Simulation summary

We ran DD-PBE0 on a peroxide O-O bond arising from self-trapping of holes (net charge +2) in InGaZnO4 glass cooled at 270 K ps⁻¹ (on atoms within a few Å of an O site at the top of the valence band, originally bonded to Zn at 1.94 Å, Zn at 1.99 Å, Zn at 2.00 Å, In at 2.22 Å, Fermi level at the conduction band minimum, against the perfect film) (remark: a learned potential made the glass; not checked against measurements, and a related check on crystals missed; one site in one model) and found that its formation energy (charge +2) is 4.34 eV. When the dissociation of adsorbed CH3OH into adsorbed CH3O and H on Rh(111) is calculated with harmonic transition-state theory on r²SCAN+rVV10//rev-vdW-DF2 (remark: the same calculation in rev-vdW-DF2 missed its lab check on barriers; the slab's lower magnetic state isn't used), the log10 of the forward rate constant in s⁻¹ (200 °C) is 5.6, the log10 of the forward rate constant in s⁻¹ (300 °C) is 6.8, the log10 of the forward rate constant in s⁻¹ (400 °C) is 7.7, the log10 of the backward rate constant in s⁻¹ (300 °C, per site at unit coverages) is 3.9 and the log10 of the reaction probability per collision from the gas (300 °C) is -2.4. When a Ga substitutional in diamond-cubic Ge (space group Fd-3m, #227) (charge -1, no free-carrier scattering) is calculated with HSE06 (partly with r²SCAN force constants) + T-matrix and Boltzmann transport (remark: the same calculation in r2SCAN missed its lab check on dopants that give free carriers), the threshold defect concentration (lowering the lattice thermal conductivity at 300 K by 10%) is 1.7e+20 cm⁻³. We ran HSE06 (partly with r²SCAN force constants) + T-matrix and Boltzmann transport on the Zn interstitial in wurtzite GaN (space group P63mc, #186) (charge +2, no free-carrier scattering, 1e20 defects/cm³, averaged over directions) (remark: the same calculation in r2SCAN missed its lab check on dopants that give free carriers; the defect's scattering is probably a little low) and found that its reduction of the lattice thermal conductivity at 300 K is 58 % and its added thermal resistivity at 300 K is 5.7 m K/kW.